Calculated properties

* pristine tungsten (100) surface, one impact of a neutral 8 eV He atom, incidence: normal, impact parameters: 1.08 Å (first-layer W) and 1.44 Å (W, 1.5 Å deep), slab temperature: 0 K, depth origin: topmost host atom, positive downward: r2SCAN molecular dynamics (remark: one trajectory, not a mean) depth z of the projectile 23.5 fs into the simulation -0.29 Å, depth z of the projectile 34.1 fs into the simulation -0.76 Å, depth z of the projectile 38.4 fs into the simulation -1.41 Å, depth z of the projectile 42 fs into the simulation -2.05 Å, depth z of the projectile 49 fs into the simulation -3.33 Å
* HF-modified hydroxylated α-quartz SiO2(0001), starting from 9.7 geminal silanols per nm² and adsorbing 1.4 HF per nm², removal of one surface atom as H2O(g), 1.44 nm² supercell: HSE06//r2SCAN+rVV10 (remark: not checked against measurements; an upper bound) ΔE_rem (minimum over sites found, any ligands supplied by the surface) 0.53 eV
* the reaction CH3CH* → CH3C* + H* on Mo/Si-terminated tetragonal MoSi2(110): harmonic transition-state theory on RPBE//rev-vdW-DF2 log10(kf/s⁻¹) at 200 °C 12.2, log10(kf/s⁻¹) at 300 °C 12.4, log10(kf/s⁻¹) at 400 °C 12.5, log10 of the reverse reaction rate per site in s⁻¹ at unit coverages and 300 °C 6.5
* diamond cubic silicon, Cr_i–B_Si center, charge 0, spin 5/2, about C3v symmetry, nucleus: Si with 4 Si at 2.34 to 2.36 Å, 4.81 Å from the atom with the most spin, mean of 3 alike: r2SCAN on HSE06 geometries (remark: the isotropic part lacks core polarization) Si-29 contact hyperfine constant -5.03 MHz, anisotropic HF interaction constant b for ²⁹Si (defined by A∥ = a + 2b) -0.37 MHz
* layered hexagonal Al0.75Sc0.25N alloyed with Ga (16.7% of the cation sublattice), flat layers imposed, film constrained in plane to the (0001) net of the wurtzite phase, equibiaxial strain -1%, alloy modeled by one Al28Sc12Ga8N48 SQS: DFT (PBEsol) (remark: not checked against measurements) energy difference from the wurtzite film, E − E_film(wurtzite) 364.2 meV per formula unit
* MgCl2(10-14), top Mg atom (originally bonded to 5 Cl) carrying 1 I (the surface has 1 Cl fewer), 1.56 nm² cell: r2SCAN+rVV10 Mg Bader charge 1.72 e, outward shift of the Mg atom 0.08 Å, shortest bond length between the Mg atom and the surface 2.40 Å, remaining surface coordination of the Mg atom, ligands excluded 4
* gaseous RuOF3, name: trifluorooxoruthenium: B2GP-PLYP-D3(BJ)//ωB97X-D3(BJ) (remark: not checked against measurements) ionization energy without geometry relaxation 11.06 eV, adiabatic ionization potential 10.79 eV, vertical electron affinity 2.73 eV
* gaseous PdCl2, name: palladium dichloride: ωB97M-V//ωB97X-D3(BJ) ΔE_relax (cation, neutral geometry → cation geometry) -0.01 eV, negative-ion energy change on relaxing from the neutral's geometry -0.21 eV
* pristine copper (111) substrate, C atom (bonded to 2 H, C and S) of intact adsorbed EtSH, θ = 1.14 nm⁻²: r2SCAN+rVV10 d(C–H) 1.09 Å, C-C bond distance 1.51 Å, d(C–S) 1.84 Å, height above the topmost non-hydrogen atom of the adsorbate-free surface 3.2 Å
* α-silicon nitride (P31c, trigonal), point defect Pd_i: r2SCAN with HSE06 band edges (remark: a lower state may be missing) E_ZPL (electron capture, initial charge +1) 3.97 eV, E_rel (e⁻ capture at q = +1) 0.87 eV, mean phonon energy of the q → q − 1 electron-capture transition with q = +1 71 meV, lower-bound Huang-Rhys factor for capture of an electron by the defect with charge +1 12.3, classical barrier for nonradiative electron capture in the +1 charge state 2.75 eV, full width at half maximum of the emission band at 300 K for electron capture at charge +1 0.62 eV
* InGaZnO4 (P2/m), interstitial F next to interstitial H, Ga and Zn ordered in rows, charge 0, C1 symmetry, local vibrational mode: the 3rd highest of 6, a bend or wag of H across its bond to O: HSE06 at r2SCAN's lattice harmonic frequency calculated in the 84-atom host supercell with one k-point 845 cm^-1
* one Hf atom on free-standing pristine monolayer 1T-SnS2: rev-vdW-DF2 on r2SCAN+rVV10 geometries (remark: not checked against measurements; a trap on the path costs more to leave; assumes that the spin changes freely) through-sheet diffusion barrier from where the atom lands 1.32 eV